Within HSE06, a Mg_Al center (4-fold site) in trigonal Al2NP [P3m1] (under +1% of biaxial strain in the (0001) plane (on the ordered crystal's own axes), 1 in 18) is found to have a calculated energy gap between occupied and unoccupied states of 0.000 eV. orthorhombic Li8BC7 [Fmm2] (close pair) was studied in LDA, where its calculated energy gap between occupied and unoccupied states equals 0.320 eV. A neutral V_Sn center in rhombohedral ordered Sn0.25Si0.75 [R3m] (28-atom cell) was studied in r2SCAN, where its calculated energy gap between occupied and unoccupied states equals 0.000 eV. Within rev-vdW-DF2, a P_Se center in trigonal WMoSeTe3 [P3m1] (1 in 4) (remark: doubtful: the moment doesn't fit the electron count, so bands are partly filled on this k-mesh) is found to have a calculated energy gap between occupied and unoccupied states of 0.000 eV. A Sn_Al center in hexagonal In2GaAlO6 [P-6m2] (1 in 4) was studied in PBE, where its calculated energy gap between occupied and unoccupied states equals 0.000 eV. Within HSE06@PBE, a neutral Mg_i center in sodalite-type magnesium monoxide (24-atom cell) is found to have a calculated energy gap between occupied and unoccupied states of 2.174 eV. A Br_S center (site 2 of 2) in trigonal In4TeSeS2 [P3m1] (1 in 8) was studied in LDA, where its calculated energy gap between occupied and unoccupied states equals 0.000 eV. Within PBEsol, a 2D sheet of zinc thioindate (ZnIn2S4) is found to have a calculated energy gap between occupied and unoccupied states of 0.000 eV. Within rev-vdW-DF2, As substituting for S (site 2 of 2) in MoSeS [P-3m1] (1 in 12) is found to have a calculated energy gap between occupied and unoccupied states of 0.000 eV. Within PBE0, a neutral V_Mg center (site 3 of 3) in monoclinic Mg5ZnO6 [C2/m] (24-atom cell) is found to have a calculated energy gap between occupied and unoccupied states of 0.000 eV, a net spin magnetisation per cell of 2 Bohr magnetons and a largest atomic spin magnetic moment of 0.265 Bohr magnetons. rhombohedral SnSb2Te4 [R-3m] was studied in LDA, where its calculated energy gap between occupied and unoccupied states equals 0.046 eV. A La_Zr center in hexagonal ZrSiC2 [P6_3mc] (1 in 8) was studied in PBE, where its calculated energy gap between occupied and unoccupied states equals 0.000 eV. Within PBE, a Ga_Sn center in rhombohedral ordered Sn0.125Si0.875 [R3] (1 in 4) is found to have a calculated energy gap between occupied and unoccupied states of 0.000 eV. Within r²SCANh, In substituting for Pb in ScPb2TaO6 [Amm2] (1 in 8) is found to have a calculated energy gap between occupied and unoccupied states of 1.512 eV, a net spin magnetisation per cell of 1 Bohr magnetons and a largest atomic spin magnetic moment of 0.163 Bohr magnetons. A Si_P center in orthorhombic InGaPAs [Pmm2] (1 in 8) was studied in PBE+D3(BJ), where its calculated energy gap between occupied and unoccupied states equals 0.000 eV. A neutral Sn_Ge center in cubic ordered Sn0.125Si0.375Ge0.5 [P-43m] (32-atom cell) was studied in LDA, where its calculated energy gap between occupied and unoccupied states equals 0.171 eV. monoclinic InGa3AlAs5 [Cm] was studied in PBE, where its calculated energy gap between occupied and unoccupied states equals 0.021 eV. A neutral W vacancy in WMoS2Te2 [P-6m2] (24-atom cell) was studied in r²SCAN+rVV10 (remark: doubtful: the moment doesn't fit the electron count, so bands are partly filled on this k-mesh), where its calculated energy gap between occupied and unoccupied states equals 0.000 eV. Within PBE0, a neutral In vacancy in 2H-CuInO2 [P63/mmc] (32-atom cell) is found to have a calculated energy gap between occupied and unoccupied states of 0.000 eV, a net spin magnetisation per cell of 3 Bohr magnetons and a largest atomic spin magnetic moment of 0.309 Bohr magnetons. Within PBE, a Li_Zn center in tetragonal BaZnSbF [P4/nmm] (1 in 8) is found to have a calculated energy gap between occupied and unoccupied states of 0.000 eV. A neutral V_Se center (3-fold site) in laitakarite (Bi4Se3) (under +0.8% of biaxial strain in the (0001) plane, 28-atom cell) was studied in HSE06, where its calculated energy gap between occupied and unoccupied states equals 0.166 eV. Within PW91, a neutral Ga_Nb center in hexagonal GaNbC2 [P6_3mc] (32-atom cell) is found to have a calculated energy gap between occupied and unoccupied states of 0.000 eV. Within GFN1-xTB (tight binding), rhombohedral ordered Sn0.125Ge0.25Si0.625 [R3m] is found to have a calculated energy gap between occupied and unoccupied states of 0.070 eV. In substituting for Zn in LiZnSb [Cmc21] (1 in 8) was studied in SCAN, where its calculated energy gap between occupied and unoccupied states equals 0.000 eV. A Sn_As center (next to 1 Al and 3 In) in rhombohedral ordered In0.5Al0.5As [R3m] (25% Sn) was studied in HSE06, where its calculated energy gap between occupied and unoccupied states equals 0.000 eV. monoclinic ordered SnSe0.25Te0.75 [C2/m] was studied in PBEsol, where its calculated energy gap between occupied and unoccupied states equals 0.000 eV. A Te_Sb center (site 3 of 5) in triclinic Ga3Al3AsSb5 [P1] (1 in 10) was studied in RPBE+D3, where its calculated energy gap between occupied and unoccupied states equals 0.000 eV. A neutral H_i center in graphite (carbon) [P6_3/mmc] (36-atom cell) was studied in PBE0, where its calculated energy gap between occupied and unoccupied states equals 0.000 eV, its net spin magnetisation per cell equals 1 Bohr magnetons and its largest atomic spin magnetic moment equals 0.090 Bohr magnetons. Within PBEsol+D3(BJ), a neutral Sn_Ge center (next to 1 S and 5 Se) in monoclinic SnGeSSe3 [Pm] (24-atom cell) is found to have a calculated energy gap between occupied and unoccupied states of 0.078 eV. Ga substituting for Hf (site 1 of 2) in HfSeS [P3m1] (1 in 8) was studied in PBE, where its calculated energy gap between occupied and unoccupied states equals 0.000 eV. Within PBEsol, a Pb_In center in hexagonal ordered In0.5Ga0.5Se [P-6m2] (1 in 8) (remark: doubtful: the moment doesn't fit the electron count, so bands are partly filled on this k-mesh) is found to have a calculated energy gap between occupied and unoccupied states of 0.000 eV. A neutral V_Sb center in rhombohedral In3AlP3Sb [R3m] (32-atom cell) was studied in HSE06, where its calculated energy gap between occupied and unoccupied states equals 0.000 eV.